DFT results

PbSrHf₂O₆ (space group P4/mmm) / DFT (PBEsol) / formation energy -3.05 eV per atom